Simulation summary

[r2SCAN+rVV10] Cs2YPaS4 in P2/m: Bader volume averaged over Cs sites = 35.1 Å3, Bader volume averaged over Y sites = 15.0 Å3, Bader volume averaged over Pa sites = 21.8 Å3, Bader volume averaged over S sites = 31.2 Å3
[r2SCAN] Ba2AuSn2 in C2/m: Bader volume averaged over Ba sites = 30.5 Å3, Bader volume averaged over Au sites = 33.8 Å3, Bader volume averaged over Sn sites = 39.7 Å3
[r2SCAN+U] Gd3MoO7 in Pnma: Bader volume averaged over Gd sites = 14.6 Å3, Bader volume averaged over Mo sites = 9.5 Å3, Bader volume averaged over O sites = 13.6 Å3
[r2SCAN+rVV10] C6H5F3N2OS in Pnma: Bader volume averaged over C sites = 7.3 Å3, Bader volume averaged over H sites = 5.2 Å3, Bader volume averaged over O sites = 16.9 Å3, Bader volume averaged over N sites = 11.8 Å3, Bader volume averaged over S sites = 30.6 Å3, Bader volume averaged over F sites = 15.3 Å3
[r2SCAN] Ba2Ir2In3 in C2/m: Bader volume averaged over Ba sites = 27.7 Å3, Bader volume averaged over Ir sites = 28.1 Å3, Bader volume averaged over In sites = 24.1 Å3
[r2SCAN+rVV10] LaSBr in P21/c: Bader volume averaged over La sites = 21.4 Å3, Bader volume averaged over S sites = 29.8 Å3, Bader volume averaged over Br sites = 37.0 Å3
[r2SCAN] BeP2O6 in P21/c: Bader volume averaged over Be sites = 1.4 Å3, Bader volume averaged over P sites = 2.8 Å3, Bader volume averaged over O sites = 16.2 Å3
[r2SCAN] Fe3Mo5N8 in C2/m: Bader volume averaged over Fe sites = 9.0 Å3, Bader volume averaged over Mo sites = 10.6 Å3, Bader volume averaged over N sites = 9.6 Å3
[r2SCAN] Pd4Pt3Au in C2/m: Bader volume averaged over Pd sites = 14.2 Å3, Bader volume averaged over Pt sites = 16.5 Å3, Bader volume averaged over Au sites = 16.6 Å3
[r2SCAN] Ca2Pt4Si3As in P-4m2: Bader volume averaged over Ca sites = 13.1 Å3, Bader volume averaged over Pt sites = 24.3 Å3, Bader volume averaged over Si sites = 12.9 Å3, Bader volume averaged over As sites = 17.2 Å3
[r2SCAN] La2RhIn3 in Pmm2: Bader volume averaged over La sites = 24.1 Å3, Bader volume averaged over Rh sites = 26.2 Å3, Bader volume averaged over In sites = 29.1 Å3
[r2SCAN+rVV10] C30H30N2O16Tm2 in P-1: Bader volume averaged over N sites = 11.4 Å3, Bader volume averaged over H sites = 5.5 Å3, Bader volume averaged over Tm sites = 11.7 Å3, Bader volume averaged over C sites = 9.1 Å3, Bader volume averaged over O sites = 15.7 Å3
[r2SCAN] TiVMoGa in F-43m: Bader volume averaged over Ti sites = 10.3 Å3, Bader volume averaged over V sites = 11.8 Å3, Bader volume averaged over Mo sites = 20.2 Å3, Bader volume averaged over Ga sites = 17.1 Å3
[r2SCAN] KFeHfS3 in P21/m: Bader volume averaged over K sites = 20.7 Å3, Bader volume averaged over Fe sites = 12.2 Å3, Bader volume averaged over Hf sites = 12.5 Å3, Bader volume averaged over S sites = 28.3 Å3
[r2SCAN] Y3Pt4Sn4 in Immm: Bader volume averaged over Y sites = 15.9 Å3, Bader volume averaged over Pt sites = 25.6 Å3, Bader volume averaged over Sn sites = 23.0 Å3
[r2SCAN+rVV10] K2ZnGeTe4 in I-42m: Bader volume averaged over K sites = 21.0 Å3, Bader volume averaged over Zn sites = 16.6 Å3, Bader volume averaged over Ge sites = 19.5 Å3, Bader volume averaged over Te sites = 43.2 Å3
[r2SCAN] Sr5YZn6 in Cmmm: Bader volume averaged over Sr sites = 21.6 Å3, Bader volume averaged over Y sites = 19.6 Å3, Bader volume averaged over Zn sites = 34.4 Å3
[r2SCAN] Ag6F5 in C2/m: Bader volume averaged over Ag sites = 16.6 Å3, Bader volume averaged over F sites = 11.7 Å3
[r2SCAN] CaScSe2 in P4/nmm: Bader volume averaged over Ca sites = 13.1 Å3, Bader volume averaged over Sc sites = 12.4 Å3, Bader volume averaged over Se sites = 33.2 Å3
[r2SCAN] Sr2La4Mg2RuO12 in P4/nmm: Bader volume averaged over Sr sites = 16.1 Å3, Bader volume averaged over La sites = 18.3 Å3, Bader volume averaged over Mg sites = 4.1 Å3, Bader volume averaged over Ru sites = 10.2 Å3, Bader volume averaged over O sites = 13.5 Å3
[r2SCAN] Sc8Sb in I4/mmm: Bader volume averaged over Sc sites = 20.7 Å3, Bader volume averaged over Sb sites = 40.0 Å3
[r2SCAN] Ag5Sb in P-62m: Bader volume averaged over Ag sites = 17.9 Å3, Bader volume averaged over Sb sites = 22.5 Å3
[r2SCAN] V12Ge3P in Pmmm: Bader volume averaged over V sites = 11.4 Å3, Bader volume averaged over Ge sites = 18.0 Å3, Bader volume averaged over P sites = 17.5 Å3
[r2SCAN+U] Ba3LaPu2O9 in P3m1: Bader volume averaged over Ba sites = 25.9 Å3, Bader volume averaged over La sites = 17.6 Å3, Bader volume averaged over Pu sites = 15.1 Å3, Bader volume averaged over O sites = 15.7 Å3
[r2SCAN] MoCo2Rh in Ama2: Bader volume averaged over Mo sites = 13.0 Å3, Bader volume averaged over Co sites = 11.2 Å3, Bader volume averaged over Rh sites = 14.8 Å3
[r2SCAN+U+rVV10] K3NiCl6 in P4/mnc: Bader volume averaged over K sites = 21.9 Å3, Bader volume averaged over Ni sites = 9.2 Å3, Bader volume averaged over Cl sites = 32.0 Å3
[r2SCAN] SrAgF4 in I41/a: Bader volume averaged over Ag sites = 17.2 Å3, Bader volume averaged over Sr sites = 16.1 Å3, Bader volume averaged over F sites = 14.0 Å3
[r2SCAN] LaAuAsO in P4/nmm: Bader volume averaged over La sites = 19.8 Å3, Bader volume averaged over Au sites = 21.5 Å3, Bader volume averaged over As sites = 23.3 Å3, Bader volume averaged over O sites = 13.4 Å3
[r2SCAN] PaRuIn in C2/m: Bader volume averaged over Pa sites = 22.6 Å3, Bader volume averaged over Ru sites = 21.3 Å3, Bader volume averaged over In sites = 22.3 Å3
[r2SCAN] TiW3 in P4/mmm: Bader volume averaged over Ti sites = 9.5 Å3, Bader volume averaged over W sites = 17.9 Å3
[r2SCAN+rVV10] C26H18N8O6 in P-1: Bader volume averaged over C sites = 8.8 Å3, Bader volume averaged over H sites = 5.0 Å3, Bader volume averaged over O sites = 16.7 Å3, Bader volume averaged over N sites = 15.1 Å3
[r2SCAN] Mg5Cu2Ga5 in C2/m: Bader volume averaged over Mg sites = 6.7 Å3, Bader volume averaged over Cu sites = 20.2 Å3, Bader volume averaged over Ga sites = 27.4 Å3